DFT results

| crystal | symmetry | method | calculated onset above band gap [eV] | onset of direct absorption at 10 per μm [eV] | direct absorption at 589 nm [per μm] | efficiency of an ideal solar cell 0.5 μm thick by direct absorption [%] |
|---|---|---|---|---|---|---|
| Rb2CePuSe4 | P2/m | r2SCAN+rVV10 shifted to the HSE06 gap | 0.02 | 3.13 | 0.00 | 11.3 |